{"compound": "AgMg2GaTe4", "space_group": "I-42m, #121", "system": "temperature: 300, mass of: Ag, mass: 24.3", "method": "Boltzmann equation in r2SCAN, with Ag's mass set to 24.3", "share of κ_lat due to interband phonon tunnelling at 300 K (r2SCAN, Boltzmann equation, mass substitution on one element) [%]": 1.16, "four-phonon contribution to the total scattering rate of heat-carrying phonons at 300 K with one element's mass modified (BTE, r2SCAN) [%]": 23.7, "mean free path above which phonons carry half of the heat at 300 K (Boltzmann transport equation, r²SCAN, altered mass for one element) [nm]": 136.1, "κph,a (300 K, r2SCAN BTE, modified mass for one atomic species) [W m⁻¹ K⁻¹]": 6.06, "b-direction κph at 300 K from the Peierls–Boltzmann equation at the r²SCAN level, with one element assigned a different atomic mass [W m⁻¹ K⁻¹]": 6.06, "lattice thermal conductivity along the c axis at 300 K (BTE, r2SCAN, one element's mass modified) [W m⁻¹ K⁻¹]": 6.04}
{"compound": "rock-salt BaTe", "space_group": "Fm-3m, #225", "system": "temperature: 300, mass of: Te, mass: 209.0", "method": "Boltzmann equation in r2SCAN, with Te's mass set to 209", "share of κ_lat due to interband phonon tunnelling at 300 K (r2SCAN, Boltzmann equation, mass substitution on one element) [%]": 1.00, "four-phonon contribution to the total scattering rate of heat-carrying phonons at 300 K with one element's mass modified (BTE, r2SCAN) [%]": 18.0, "mean free path above which phonons carry half of the heat at 300 K (Boltzmann transport equation, r²SCAN, altered mass for one element) [nm]": 33.8, "κph,a (300 K, r2SCAN BTE, modified mass for one atomic species) [W m⁻¹ K⁻¹]": 6.15, "b-direction κph at 300 K from the Peierls–Boltzmann equation at the r²SCAN level, with one element assigned a different atomic mass [W m⁻¹ K⁻¹]": 6.15, "lattice thermal conductivity along the c axis at 300 K (BTE, r2SCAN, one element's mass modified) [W m⁻¹ K⁻¹]": 6.15}
{"compound": "MgCd2Se3", "space_group": "Imm2, #44", "system": "temperature: 300, mass of: Cd, mass: 200.6", "method": "Boltzmann equation in r2SCAN+rVV10, with Cd's mass set to 200.6", "share of κ_lat due to interband phonon tunnelling at 300 K (r2SCAN, Boltzmann equation, mass substitution on one element) [%]": 1.51, "four-phonon contribution to the total scattering rate of heat-carrying phonons at 300 K with one element's mass modified (BTE, r2SCAN) [%]": 22.4, "mean free path above which phonons carry half of the heat at 300 K (Boltzmann transport equation, r²SCAN, altered mass for one element) [nm]": 135.1, "κph,a (300 K, r2SCAN BTE, modified mass for one atomic species) [W m⁻¹ K⁻¹]": 4.75, "b-direction κph at 300 K from the Peierls–Boltzmann equation at the r²SCAN level, with one element assigned a different atomic mass [W m⁻¹ K⁻¹]": 3.31, "lattice thermal conductivity along the c axis at 300 K (BTE, r2SCAN, one element's mass modified) [W m⁻¹ K⁻¹]": 4.05}
{"compound": "spinel Y2CdSe4", "system": "temperature: 300, grain: 50, mass of: Cd, mass: 24.3", "method": "Boltzmann equation in r2SCAN+rVV10, with Cd's mass set to 24.3", "share of κ_lat due to interband phonon tunnelling at 300 K (r2SCAN, Boltzmann equation, mass substitution on one element) [%]": 4.47, "four-phonon contribution to the total scattering rate of heat-carrying phonons at 300 K with one element's mass modified (BTE, r2SCAN) [%]": 12.0, "mean free path above which phonons carry half of the heat at 300 K (Boltzmann transport equation, r²SCAN, altered mass for one element) [nm]": 78.8, "κph,a (300 K, r2SCAN BTE, modified mass for one atomic species) [W m⁻¹ K⁻¹]": 4.81, "b-direction κph at 300 K from the Peierls–Boltzmann equation at the r²SCAN level, with one element assigned a different atomic mass [W m⁻¹ K⁻¹]": 4.81, "lattice thermal conductivity along the c axis at 300 K (BTE, r2SCAN, one element's mass modified) [W m⁻¹ K⁻¹]": 4.81}
{"compound": "CuCd2GaSe4", "space_group": "I-42m", "system": "temperature: 300, grain: 20, mass of: Cd, mass: 65.4", "method": "Boltzmann equation in r2SCAN, with Cd's mass set to 65.4", "share of κ_lat due to interband phonon tunnelling at 300 K (r2SCAN, Boltzmann equation, mass substitution on one element) [%]": 3.72, "four-phonon contribution to the total scattering rate of heat-carrying phonons at 300 K with one element's mass modified (BTE, r2SCAN) [%]": 16.7, "mean free path above which phonons carry half of the heat at 300 K (Boltzmann transport equation, r²SCAN, altered mass for one element) [nm]": 66.4, "κph,a (300 K, r2SCAN BTE, modified mass for one atomic species) [W m⁻¹ K⁻¹]": 3.97, "b-direction κph at 300 K from the Peierls–Boltzmann equation at the r²SCAN level, with one element assigned a different atomic mass [W m⁻¹ K⁻¹]": 3.97, "lattice thermal conductivity along the c axis at 300 K (BTE, r2SCAN, one element's mass modified) [W m⁻¹ K⁻¹]": 3.82}
{"compound": "ordered Cd0.25Zn0.75Te", "space_group": "I-42m, #121", "system": "temperature: 300, mass of: Cd, mass: 200.6", "method": "Boltzmann equation in r2SCAN, with Cd's mass set to 200.6", "share of κ_lat due to interband phonon tunnelling at 300 K (r2SCAN, Boltzmann equation, mass substitution on one element) [%]": 1.57, "four-phonon contribution to the total scattering rate of heat-carrying phonons at 300 K with one element's mass modified (BTE, r2SCAN) [%]": 15.4, "mean free path above which phonons carry half of the heat at 300 K (Boltzmann transport equation, r²SCAN, altered mass for one element) [nm]": 166.0, "κph,a (300 K, r2SCAN BTE, modified mass for one atomic species) [W m⁻¹ K⁻¹]": 5.39, "b-direction κph at 300 K from the Peierls–Boltzmann equation at the r²SCAN level, with one element assigned a different atomic mass [W m⁻¹ K⁻¹]": 5.39, "lattice thermal conductivity along the c axis at 300 K (BTE, r2SCAN, one element's mass modified) [W m⁻¹ K⁻¹]": 4.94}
{"compound": "La2Zr2O7", "space_group": "Fd-3m, #227", "system": "temperature: 300, mass of: La, mass: 55.0", "method": "Boltzmann equation in r2SCAN, with La's mass set to 55", "share of κ_lat due to interband phonon tunnelling at 300 K (r2SCAN, Boltzmann equation, mass substitution on one element) [%]": 19.31, "four-phonon contribution to the total scattering rate of heat-carrying phonons at 300 K with one element's mass modified (BTE, r2SCAN) [%]": 10.9, "mean free path above which phonons carry half of the heat at 300 K (Boltzmann transport equation, r²SCAN, altered mass for one element) [nm]": 23.8, "κph,a (300 K, r2SCAN BTE, modified mass for one atomic species) [W m⁻¹ K⁻¹]": 3.40, "b-direction κph at 300 K from the Peierls–Boltzmann equation at the r²SCAN level, with one element assigned a different atomic mass [W m⁻¹ K⁻¹]": 3.40, "lattice thermal conductivity along the c axis at 300 K (BTE, r2SCAN, one element's mass modified) [W m⁻¹ K⁻¹]": 3.40}
{"compound": "stannite Cu2ZnSiTe4", "space_group": "I-42m, #121", "system": "temperature: 300, grain: 20, mass of: Te, mass: 31.0", "method": "Boltzmann equation in r2SCAN, with Te's mass set to 31", "share of κ_lat due to interband phonon tunnelling at 300 K (r2SCAN, Boltzmann equation, mass substitution on one element) [%]": 1.12, "four-phonon contribution to the total scattering rate of heat-carrying phonons at 300 K with one element's mass modified (BTE, r2SCAN) [%]": 17.8, "mean free path above which phonons carry half of the heat at 300 K (Boltzmann transport equation, r²SCAN, altered mass for one element) [nm]": 233.9, "κph,a (300 K, r2SCAN BTE, modified mass for one atomic species) [W m⁻¹ K⁻¹]": 10.78, "b-direction κph at 300 K from the Peierls–Boltzmann equation at the r²SCAN level, with one element assigned a different atomic mass [W m⁻¹ K⁻¹]": 10.78, "lattice thermal conductivity along the c axis at 300 K (BTE, r2SCAN, one element's mass modified) [W m⁻¹ K⁻¹]": 8.81}
{"compound": "Bi2OS2", "space_group": "P4/nmm, #129", "system": "temperature: 300, mass of: S, mass: 79.0", "method": "Boltzmann equation in r2SCAN+rVV10, with S's mass set to 79", "share of κ_lat due to interband phonon tunnelling at 300 K (r2SCAN, Boltzmann equation, mass substitution on one element) [%]": 9.69, "four-phonon contribution to the total scattering rate of heat-carrying phonons at 300 K with one element's mass modified (BTE, r2SCAN) [%]": 11.0, "mean free path above which phonons carry half of the heat at 300 K (Boltzmann transport equation, r²SCAN, altered mass for one element) [nm]": 6.9, "κph,a (300 K, r2SCAN BTE, modified mass for one atomic species) [W m⁻¹ K⁻¹]": 3.16, "b-direction κph at 300 K from the Peierls–Boltzmann equation at the r²SCAN level, with one element assigned a different atomic mass [W m⁻¹ K⁻¹]": 3.16, "lattice thermal conductivity along the c axis at 300 K (BTE, r2SCAN, one element's mass modified) [W m⁻¹ K⁻¹]": 0.78}
{"compound": "Cs2RbAg3P2", "space_group": "R-3m", "system": "temperature: 300, mass of: Cs, mass: 39.1", "method": "Boltzmann equation in r2SCAN+rVV10, with Cs's mass set to 39.1", "share of κ_lat due to interband phonon tunnelling at 300 K (r2SCAN, Boltzmann equation, mass substitution on one element) [%]": 22.82, "four-phonon contribution to the total scattering rate of heat-carrying phonons at 300 K with one element's mass modified (BTE, r2SCAN) [%]": 27.9, "mean free path above which phonons carry half of the heat at 300 K (Boltzmann transport equation, r²SCAN, altered mass for one element) [nm]": 5.3, "κph,a (300 K, r2SCAN BTE, modified mass for one atomic species) [W m⁻¹ K⁻¹]": 0.52, "b-direction κph at 300 K from the Peierls–Boltzmann equation at the r²SCAN level, with one element assigned a different atomic mass [W m⁻¹ K⁻¹]": 0.52, "lattice thermal conductivity along the c axis at 300 K (BTE, r2SCAN, one element's mass modified) [W m⁻¹ K⁻¹]": 0.46}
{"compound": "Na3Zn2SbO6", "space_group": "C2/m", "system": "temperature: 300, mass of: Na, mass: 6.9", "method": "Boltzmann equation in r2SCAN, with Na's mass set to 6.9", "share of κ_lat due to interband phonon tunnelling at 300 K (r2SCAN, Boltzmann equation, mass substitution on one element) [%]": 9.86, "four-phonon contribution to the total scattering rate of heat-carrying phonons at 300 K with one element's mass modified (BTE, r2SCAN) [%]": 6.7, "mean free path above which phonons carry half of the heat at 300 K (Boltzmann transport equation, r²SCAN, altered mass for one element) [nm]": 23.3, "κph,a (300 K, r2SCAN BTE, modified mass for one atomic species) [W m⁻¹ K⁻¹]": 6.23, "b-direction κph at 300 K from the Peierls–Boltzmann equation at the r²SCAN level, with one element assigned a different atomic mass [W m⁻¹ K⁻¹]": 5.94, "lattice thermal conductivity along the c axis at 300 K (BTE, r2SCAN, one element's mass modified) [W m⁻¹ K⁻¹]": 4.56}
{"compound": "Mg2Cd3TeS4", "space_group": "Cmc21, #36", "system": "temperature: 300, grain: 20, mass of: Mg, mass: 112.4", "method": "Boltzmann equation in r2SCAN, with Mg's mass set to 112.4", "share of κ_lat due to interband phonon tunnelling at 300 K (r2SCAN, Boltzmann equation, mass substitution on one element) [%]": 3.59, "four-phonon contribution to the total scattering rate of heat-carrying phonons at 300 K with one element's mass modified (BTE, r2SCAN) [%]": 16.8, "mean free path above which phonons carry half of the heat at 300 K (Boltzmann transport equation, r²SCAN, altered mass for one element) [nm]": 127.7, "κph,a (300 K, r2SCAN BTE, modified mass for one atomic species) [W m⁻¹ K⁻¹]": 3.51, "b-direction κph at 300 K from the Peierls–Boltzmann equation at the r²SCAN level, with one element assigned a different atomic mass [W m⁻¹ K⁻¹]": 4.15, "lattice thermal conductivity along the c axis at 300 K (BTE, r2SCAN, one element's mass modified) [W m⁻¹ K⁻¹]": 5.03}
{"compound": "kesterite AgCuZnSnSe4", "system": "temperature: 300, mass of: Ag, mass: 63.5", "method": "Boltzmann equation in r2SCAN+rVV10, with Ag's mass set to 63.5", "share of κ_lat due to interband phonon tunnelling at 300 K (r2SCAN, Boltzmann equation, mass substitution on one element) [%]": 5.47, "four-phonon contribution to the total scattering rate of heat-carrying phonons at 300 K with one element's mass modified (BTE, r2SCAN) [%]": 28.4, "mean free path above which phonons carry half of the heat at 300 K (Boltzmann transport equation, r²SCAN, altered mass for one element) [nm]": 83.3, "κph,a (300 K, r2SCAN BTE, modified mass for one atomic species) [W m⁻¹ K⁻¹]": 2.37, "b-direction κph at 300 K from the Peierls–Boltzmann equation at the r²SCAN level, with one element assigned a different atomic mass [W m⁻¹ K⁻¹]": 2.37, "lattice thermal conductivity along the c axis at 300 K (BTE, r2SCAN, one element's mass modified) [W m⁻¹ K⁻¹]": 2.31}
{"compound": "TaBO4", "space_group": "I41/amd, #141", "system": "temperature: 300, mass of: Ta, mass: 91.2", "method": "Boltzmann equation in r2SCAN, with Ta's mass set to 91.2", "share of κ_lat due to interband phonon tunnelling at 300 K (r2SCAN, Boltzmann equation, mass substitution on one element) [%]": 0.96, "four-phonon contribution to the total scattering rate of heat-carrying phonons at 300 K with one element's mass modified (BTE, r2SCAN) [%]": 2.1, "mean free path above which phonons carry half of the heat at 300 K (Boltzmann transport equation, r²SCAN, altered mass for one element) [nm]": 133.8, "κph,a (300 K, r2SCAN BTE, modified mass for one atomic species) [W m⁻¹ K⁻¹]": 43.45, "b-direction κph at 300 K from the Peierls–Boltzmann equation at the r²SCAN level, with one element assigned a different atomic mass [W m⁻¹ K⁻¹]": 43.45, "lattice thermal conductivity along the c axis at 300 K (BTE, r2SCAN, one element's mass modified) [W m⁻¹ K⁻¹]": 55.38}
{"compound": "Mg2HgCdSe4", "space_group": "I-42m", "system": "temperature: 300, grain: 50, mass of: Cd, mass: 65.4", "method": "Boltzmann equation in r2SCAN+rVV10, with Cd's mass set to 65.4", "share of κ_lat due to interband phonon tunnelling at 300 K (r2SCAN, Boltzmann equation, mass substitution on one element) [%]": 5.79, "four-phonon contribution to the total scattering rate of heat-carrying phonons at 300 K with one element's mass modified (BTE, r2SCAN) [%]": 27.3, "mean free path above which phonons carry half of the heat at 300 K (Boltzmann transport equation, r²SCAN, altered mass for one element) [nm]": 19.0, "κph,a (300 K, r2SCAN BTE, modified mass for one atomic species) [W m⁻¹ K⁻¹]": 2.14, "b-direction κph at 300 K from the Peierls–Boltzmann equation at the r²SCAN level, with one element assigned a different atomic mass [W m⁻¹ K⁻¹]": 2.14, "lattice thermal conductivity along the c axis at 300 K (BTE, r2SCAN, one element's mass modified) [W m⁻¹ K⁻¹]": 1.45}
{"compound": "Li2GeS3", "space_group": "Cmc21, #36", "system": "temperature: 300, mass of: Ge, mass: 28.1", "method": "Boltzmann equation in r2SCAN, with Ge's mass set to 28.1", "share of κ_lat due to interband phonon tunnelling at 300 K (r2SCAN, Boltzmann equation, mass substitution on one element) [%]": 2.88, "four-phonon contribution to the total scattering rate of heat-carrying phonons at 300 K with one element's mass modified (BTE, r2SCAN) [%]": 13.3, "mean free path above which phonons carry half of the heat at 300 K (Boltzmann transport equation, r²SCAN, altered mass for one element) [nm]": 63.1, "κph,a (300 K, r2SCAN BTE, modified mass for one atomic species) [W m⁻¹ K⁻¹]": 5.78, "b-direction κph at 300 K from the Peierls–Boltzmann equation at the r²SCAN level, with one element assigned a different atomic mass [W m⁻¹ K⁻¹]": 6.53, "lattice thermal conductivity along the c axis at 300 K (BTE, r2SCAN, one element's mass modified) [W m⁻¹ K⁻¹]": 7.92}
{"compound": "LiAlTe2", "space_group": "I-42d, #122", "system": "temperature: 300, mass of: Li, mass: 107.9", "method": "Boltzmann equation in r2SCAN, with Li's mass set to 107.9", "share of κ_lat due to interband phonon tunnelling at 300 K (r2SCAN, Boltzmann equation, mass substitution on one element) [%]": 2.65, "four-phonon contribution to the total scattering rate of heat-carrying phonons at 300 K with one element's mass modified (BTE, r2SCAN) [%]": 12.7, "mean free path above which phonons carry half of the heat at 300 K (Boltzmann transport equation, r²SCAN, altered mass for one element) [nm]": 110.8, "κph,a (300 K, r2SCAN BTE, modified mass for one atomic species) [W m⁻¹ K⁻¹]": 2.66, "b-direction κph at 300 K from the Peierls–Boltzmann equation at the r²SCAN level, with one element assigned a different atomic mass [W m⁻¹ K⁻¹]": 2.66, "lattice thermal conductivity along the c axis at 300 K (BTE, r2SCAN, one element's mass modified) [W m⁻¹ K⁻¹]": 3.04}
{"compound": "Ag2ZnGeTeS3", "space_group": "Cm, #8", "system": "temperature: 300, mass of: Ag, mass: 63.5", "method": "Boltzmann equation in r2SCAN, with Ag's mass set to 63.5", "share of κ_lat due to interband phonon tunnelling at 300 K (r2SCAN, Boltzmann equation, mass substitution on one element) [%]": 13.58, "four-phonon contribution to the total scattering rate of heat-carrying phonons at 300 K with one element's mass modified (BTE, r2SCAN) [%]": 25.4, "mean free path above which phonons carry half of the heat at 300 K (Boltzmann transport equation, r²SCAN, altered mass for one element) [nm]": 19.4, "κph,a (300 K, r2SCAN BTE, modified mass for one atomic species) [W m⁻¹ K⁻¹]": 1.22, "b-direction κph at 300 K from the Peierls–Boltzmann equation at the r²SCAN level, with one element assigned a different atomic mass [W m⁻¹ K⁻¹]": 1.41, "lattice thermal conductivity along the c axis at 300 K (BTE, r2SCAN, one element's mass modified) [W m⁻¹ K⁻¹]": 1.00}
{"compound": "GeS2", "space_group": "P63mc, #186", "system": "temperature: 300, mass of: Ge, mass: 118.7", "method": "Boltzmann equation in r2SCAN+rVV10, with Ge's mass set to 118.7", "share of κ_lat due to interband phonon tunnelling at 300 K (r2SCAN, Boltzmann equation, mass substitution on one element) [%]": 1.34, "four-phonon contribution to the total scattering rate of heat-carrying phonons at 300 K with one element's mass modified (BTE, r2SCAN) [%]": 3.7, "mean free path above which phonons carry half of the heat at 300 K (Boltzmann transport equation, r²SCAN, altered mass for one element) [nm]": 56.4, "κph,a (300 K, r2SCAN BTE, modified mass for one atomic species) [W m⁻¹ K⁻¹]": 11.39, "b-direction κph at 300 K from the Peierls–Boltzmann equation at the r²SCAN level, with one element assigned a different atomic mass [W m⁻¹ K⁻¹]": 11.39, "lattice thermal conductivity along the c axis at 300 K (BTE, r2SCAN, one element's mass modified) [W m⁻¹ K⁻¹]": 1.72}
{"compound": "ordered Mg0.2Zn0.8S", "space_group": "I-4, #82", "system": "temperature: 300, grain: 20, mass of: Mg, mass: 65.4", "method": "Boltzmann equation in r2SCAN, with Mg's mass set to 65.4", "share of κ_lat due to interband phonon tunnelling at 300 K (r2SCAN, Boltzmann equation, mass substitution on one element) [%]": 0.88, "four-phonon contribution to the total scattering rate of heat-carrying phonons at 300 K with one element's mass modified (BTE, r2SCAN) [%]": 16.7, "mean free path above which phonons carry half of the heat at 300 K (Boltzmann transport equation, r²SCAN, altered mass for one element) [nm]": 284.4, "κph,a (300 K, r2SCAN BTE, modified mass for one atomic species) [W m⁻¹ K⁻¹]": 28.35, "b-direction κph at 300 K from the Peierls–Boltzmann equation at the r²SCAN level, with one element assigned a different atomic mass [W m⁻¹ K⁻¹]": 28.35, "lattice thermal conductivity along the c axis at 300 K (BTE, r2SCAN, one element's mass modified) [W m⁻¹ K⁻¹]": 26.62}
{"compound": "MgSnAsP", "space_group": "I212121, #24", "system": "temperature: 300, mass of: Sn, mass: 28.0", "method": "Boltzmann equation in r2SCAN, with Sn's mass set to 28", "share of κ_lat due to interband phonon tunnelling at 300 K (r2SCAN, Boltzmann equation, mass substitution on one element) [%]": 0.50, "four-phonon contribution to the total scattering rate of heat-carrying phonons at 300 K with one element's mass modified (BTE, r2SCAN) [%]": 9.2, "mean free path above which phonons carry half of the heat at 300 K (Boltzmann transport equation, r²SCAN, altered mass for one element) [nm]": 201.5, "κph,a (300 K, r2SCAN BTE, modified mass for one atomic species) [W m⁻¹ K⁻¹]": 16.90, "b-direction κph at 300 K from the Peierls–Boltzmann equation at the r²SCAN level, with one element assigned a different atomic mass [W m⁻¹ K⁻¹]": 19.42, "lattice thermal conductivity along the c axis at 300 K (BTE, r2SCAN, one element's mass modified) [W m⁻¹ K⁻¹]": 18.26}
{"compound": "beta-Y2Si2O7", "space_group": "C2/m, #12", "system": "temperature: 300, mass of: Y, mass: 114.8", "method": "Boltzmann equation in r2SCAN, with Y's mass set to 114.8", "share of κ_lat due to interband phonon tunnelling at 300 K (r2SCAN, Boltzmann equation, mass substitution on one element) [%]": 3.19, "four-phonon contribution to the total scattering rate of heat-carrying phonons at 300 K with one element's mass modified (BTE, r2SCAN) [%]": 13.6, "mean free path above which phonons carry half of the heat at 300 K (Boltzmann transport equation, r²SCAN, altered mass for one element) [nm]": 41.5, "κph,a (300 K, r2SCAN BTE, modified mass for one atomic species) [W m⁻¹ K⁻¹]": 10.41, "b-direction κph at 300 K from the Peierls–Boltzmann equation at the r²SCAN level, with one element assigned a different atomic mass [W m⁻¹ K⁻¹]": 5.93, "lattice thermal conductivity along the c axis at 300 K (BTE, r2SCAN, one element's mass modified) [W m⁻¹ K⁻¹]": 8.12}
{"compound": "Li2ZnSiTe4", "space_group": "I-42m, #121", "system": "temperature: 300, mass of: Li, mass: 63.5", "method": "Boltzmann equation in r2SCAN, with Li's mass set to 63.5", "share of κ_lat due to interband phonon tunnelling at 300 K (r2SCAN, Boltzmann equation, mass substitution on one element) [%]": 2.50, "four-phonon contribution to the total scattering rate of heat-carrying phonons at 300 K with one element's mass modified (BTE, r2SCAN) [%]": 14.6, "mean free path above which phonons carry half of the heat at 300 K (Boltzmann transport equation, r²SCAN, altered mass for one element) [nm]": 54.6, "κph,a (300 K, r2SCAN BTE, modified mass for one atomic species) [W m⁻¹ K⁻¹]": 4.09, "b-direction κph at 300 K from the Peierls–Boltzmann equation at the r²SCAN level, with one element assigned a different atomic mass [W m⁻¹ K⁻¹]": 4.09, "lattice thermal conductivity along the c axis at 300 K (BTE, r2SCAN, one element's mass modified) [W m⁻¹ K⁻¹]": 2.08}
{"compound": "GaVO4", "space_group": "Cmcm, #63", "system": "temperature: 300, mass of: Ga, mass: 52.0", "method": "Boltzmann equation in r2SCAN, with Ga's mass set to 52", "share of κ_lat due to interband phonon tunnelling at 300 K (r2SCAN, Boltzmann equation, mass substitution on one element) [%]": 2.72, "four-phonon contribution to the total scattering rate of heat-carrying phonons at 300 K with one element's mass modified (BTE, r2SCAN) [%]": 3.5, "mean free path above which phonons carry half of the heat at 300 K (Boltzmann transport equation, r²SCAN, altered mass for one element) [nm]": 46.3, "κph,a (300 K, r2SCAN BTE, modified mass for one atomic species) [W m⁻¹ K⁻¹]": 16.55, "b-direction κph at 300 K from the Peierls–Boltzmann equation at the r²SCAN level, with one element assigned a different atomic mass [W m⁻¹ K⁻¹]": 12.58, "lattice thermal conductivity along the c axis at 300 K (BTE, r2SCAN, one element's mass modified) [W m⁻¹ K⁻¹]": 11.76}
{"compound": "ordered Hg0.2Cd0.8Te", "space_group": "R3m, #160", "system": "temperature: 300, mass of: Hg, mass: 112.4", "method": "Boltzmann equation in r2SCAN, with Hg's mass set to 112.4", "share of κ_lat due to interband phonon tunnelling at 300 K (r2SCAN, Boltzmann equation, mass substitution on one element) [%]": 6.33, "four-phonon contribution to the total scattering rate of heat-carrying phonons at 300 K with one element's mass modified (BTE, r2SCAN) [%]": 36.5, "mean free path above which phonons carry half of the heat at 300 K (Boltzmann transport equation, r²SCAN, altered mass for one element) [nm]": 61.8, "κph,a (300 K, r2SCAN BTE, modified mass for one atomic species) [W m⁻¹ K⁻¹]": 2.13, "b-direction κph at 300 K from the Peierls–Boltzmann equation at the r²SCAN level, with one element assigned a different atomic mass [W m⁻¹ K⁻¹]": 2.13, "lattice thermal conductivity along the c axis at 300 K (BTE, r2SCAN, one element's mass modified) [W m⁻¹ K⁻¹]": 2.15}
{"compound": "double perovskite La2MgTiO6", "system": "temperature: 300, mass of: La, mass: 300.0", "method": "Boltzmann equation in r2SCAN, with La's mass set to 300", "share of κ_lat due to interband phonon tunnelling at 300 K (r2SCAN, Boltzmann equation, mass substitution on one element) [%]": 11.53, "four-phonon contribution to the total scattering rate of heat-carrying phonons at 300 K with one element's mass modified (BTE, r2SCAN) [%]": 10.2, "mean free path above which phonons carry half of the heat at 300 K (Boltzmann transport equation, r²SCAN, altered mass for one element) [nm]": 67.9, "κph,a (300 K, r2SCAN BTE, modified mass for one atomic species) [W m⁻¹ K⁻¹]": 4.78, "b-direction κph at 300 K from the Peierls–Boltzmann equation at the r²SCAN level, with one element assigned a different atomic mass [W m⁻¹ K⁻¹]": 3.73, "lattice thermal conductivity along the c axis at 300 K (BTE, r2SCAN, one element's mass modified) [W m⁻¹ K⁻¹]": 4.58}
{"compound": "BaCdSbF", "space_group": "P4/nmm, #129", "system": "temperature: 300, mass of: Cd, mass: 65.4", "method": "Boltzmann equation in r2SCAN+rVV10, with Cd's mass set to 65.4", "share of κ_lat due to interband phonon tunnelling at 300 K (r2SCAN, Boltzmann equation, mass substitution on one element) [%]": 3.25, "four-phonon contribution to the total scattering rate of heat-carrying phonons at 300 K with one element's mass modified (BTE, r2SCAN) [%]": 8.2, "mean free path above which phonons carry half of the heat at 300 K (Boltzmann transport equation, r²SCAN, altered mass for one element) [nm]": 18.5, "κph,a (300 K, r2SCAN BTE, modified mass for one atomic species) [W m⁻¹ K⁻¹]": 3.28, "b-direction κph at 300 K from the Peierls–Boltzmann equation at the r²SCAN level, with one element assigned a different atomic mass [W m⁻¹ K⁻¹]": 3.28, "lattice thermal conductivity along the c axis at 300 K (BTE, r2SCAN, one element's mass modified) [W m⁻¹ K⁻¹]": 2.05}
{"compound": "langasite-type Ca3Al3NbSi2O14", "system": "temperature: 300, mass of: Ca, mass: 87.6", "method": "Boltzmann equation in r2SCAN, with Ca's mass set to 87.6", "share of κ_lat due to interband phonon tunnelling at 300 K (r2SCAN, Boltzmann equation, mass substitution on one element) [%]": 41.00, "four-phonon contribution to the total scattering rate of heat-carrying phonons at 300 K with one element's mass modified (BTE, r2SCAN) [%]": 17.0, "mean free path above which phonons carry half of the heat at 300 K (Boltzmann transport equation, r²SCAN, altered mass for one element) [nm]": 1.6, "κph,a (300 K, r2SCAN BTE, modified mass for one atomic species) [W m⁻¹ K⁻¹]": 1.54, "b-direction κph at 300 K from the Peierls–Boltzmann equation at the r²SCAN level, with one element assigned a different atomic mass [W m⁻¹ K⁻¹]": 1.54, "lattice thermal conductivity along the c axis at 300 K (BTE, r2SCAN, one element's mass modified) [W m⁻¹ K⁻¹]": 1.86}
{"compound": "LiSi2N3", "space_group": "Cmc21, #36", "system": "temperature: 300, mass of: Li, mass: 24.3", "method": "Boltzmann equation in r2SCAN, with Li's mass set to 24.3", "share of κ_lat due to interband phonon tunnelling at 300 K (r2SCAN, Boltzmann equation, mass substitution on one element) [%]": 1.46, "four-phonon contribution to the total scattering rate of heat-carrying phonons at 300 K with one element's mass modified (BTE, r2SCAN) [%]": 6.8, "mean free path above which phonons carry half of the heat at 300 K (Boltzmann transport equation, r²SCAN, altered mass for one element) [nm]": 188.8, "κph,a (300 K, r2SCAN BTE, modified mass for one atomic species) [W m⁻¹ K⁻¹]": 25.45, "b-direction κph at 300 K from the Peierls–Boltzmann equation at the r²SCAN level, with one element assigned a different atomic mass [W m⁻¹ K⁻¹]": 30.80, "lattice thermal conductivity along the c axis at 300 K (BTE, r2SCAN, one element's mass modified) [W m⁻¹ K⁻¹]": 31.95}
{"compound": "LiLa2SbO6", "space_group": "P21/c, #14", "system": "temperature: 300, mass of: La, mass: 40.1", "method": "Boltzmann equation in r2SCAN, with La's mass set to 40.1", "share of κ_lat due to interband phonon tunnelling at 300 K (r2SCAN, Boltzmann equation, mass substitution on one element) [%]": 17.20, "four-phonon contribution to the total scattering rate of heat-carrying phonons at 300 K with one element's mass modified (BTE, r2SCAN) [%]": 8.5, "mean free path above which phonons carry half of the heat at 300 K (Boltzmann transport equation, r²SCAN, altered mass for one element) [nm]": 17.6, "κph,a (300 K, r2SCAN BTE, modified mass for one atomic species) [W m⁻¹ K⁻¹]": 3.66, "b-direction κph at 300 K from the Peierls–Boltzmann equation at the r²SCAN level, with one element assigned a different atomic mass [W m⁻¹ K⁻¹]": 2.71, "lattice thermal conductivity along the c axis at 300 K (BTE, r2SCAN, one element's mass modified) [W m⁻¹ K⁻¹]": 3.42}
{"compound": "Mg3WN4", "space_group": "Pmn21", "system": "temperature: 300, grain: 20, mass of: W, mass: 24.3", "method": "Boltzmann equation in r2SCAN, with W's mass set to 24.3", "share of κ_lat due to interband phonon tunnelling at 300 K (r2SCAN, Boltzmann equation, mass substitution on one element) [%]": 0.73, "four-phonon contribution to the total scattering rate of heat-carrying phonons at 300 K with one element's mass modified (BTE, r2SCAN) [%]": 2.9, "mean free path above which phonons carry half of the heat at 300 K (Boltzmann transport equation, r²SCAN, altered mass for one element) [nm]": 137.1, "κph,a (300 K, r2SCAN BTE, modified mass for one atomic species) [W m⁻¹ K⁻¹]": 44.43, "b-direction κph at 300 K from the Peierls–Boltzmann equation at the r²SCAN level, with one element assigned a different atomic mass [W m⁻¹ K⁻¹]": 40.09, "lattice thermal conductivity along the c axis at 300 K (BTE, r2SCAN, one element's mass modified) [W m⁻¹ K⁻¹]": 47.27}
{"compound": "Mg4ZnSe5", "space_group": "Cmc21", "system": "temperature: 300, mass of: Zn, mass: 138.0", "method": "Boltzmann equation in r2SCAN, with Zn's mass set to 138", "share of κ_lat due to interband phonon tunnelling at 300 K (r2SCAN, Boltzmann equation, mass substitution on one element) [%]": 2.30, "four-phonon contribution to the total scattering rate of heat-carrying phonons at 300 K with one element's mass modified (BTE, r2SCAN) [%]": 12.3, "mean free path above which phonons carry half of the heat at 300 K (Boltzmann transport equation, r²SCAN, altered mass for one element) [nm]": 149.6, "κph,a (300 K, r2SCAN BTE, modified mass for one atomic species) [W m⁻¹ K⁻¹]": 5.80, "b-direction κph at 300 K from the Peierls–Boltzmann equation at the r²SCAN level, with one element assigned a different atomic mass [W m⁻¹ K⁻¹]": 6.70, "lattice thermal conductivity along the c axis at 300 K (BTE, r2SCAN, one element's mass modified) [W m⁻¹ K⁻¹]": 9.37}